Calculated properties

At the GGA-PBEsol level, the (110) face of Fr2Se (Fm-3m) (14.9 Å film) shows a surface energy of 0.19 J/m2.
At the MS-B86bl level, In at the Al position in AuAl (P-6m2) (8.33% In) shows a density of states within about 0.4 eV of the Fermi level of 0.276 states/eV per atom.
According to HSE06, the (100) face of VPt4Pd2 (C2/m) (8.6 Å film) (remark: doubtful: it includes the strain energy of another functional's geometry) has a surface energy of 2.03 J/m2.
According to BEEF-vdW, Ta3Te2Se4 (Cm) has a density of states within about 0.4 eV of the Fermi level of 0.395 states/eV per atom and an energy of mixing from TaTe2 and TaSe2 in the C2/m structure of 1.017 meV/atom.